First-principles data

Compound  Symmetry  System  Method  Remark  Result
Ga$_8$RhSe$_7$  C2/m  two dopants in close proximity  r2SCAN+D3(BJ)  doubtful  cell spin magnetic moment 0.444 μB; maximum atom-resolved spin moment 0.157 μB
TaSiTe  P4/nmm  -  rVV10  -  density of states N(E) averaged over approximately E$_F$ ± 0.4 eV 0.443 states/eV per atom
HfPt2Se4TeS  P1  -  r2SCAN+D3(BJ)  doubtful: it includes the strain energy of another functional's geometry  formation energy per atom -0.75 eV per atom
MnFe2Ni  P-6m2  (11-20) surface, 3.7 Å film  DFT-HSE06  -  magnetic moment 2.72 μB/atom
Co$_3$Si  P6$_3$/mmc  cadmium incorporated on the cobalt sublattice, sublattice concentration 1/18  r2SCAN+rVV10  -  ΔE$_{sub}$ 2.37 eV
AgBiSnS4  Imma  Ga substituting for Sn, 1 in 4  PBEsol+D3(BJ)  -  calculated largest spacing between adjacent energy levels near the Fermi level 0.201 eV; calculated gap between the highest occupied and lowest unoccupied levels 0.000 eV
Sc$_4$Ru$_2$NiGa  R$\bar{3}$m  neutral vacant gallium site, 32-atom host supercell, chemical potentials taken from the elemental phases  DFT-PBEsol  -  ΔE$_f$ 1.56 eV
Ti5VPd3  Fmm2  -  HSEsol  doubtful: it includes the strain energy of another functional's geometry  enthalpy of mixing ΔH$_{mix}$ from the I4/mmm end members Ti$_2$Pd and V$_2$Pd 6.644 meV atom⁻¹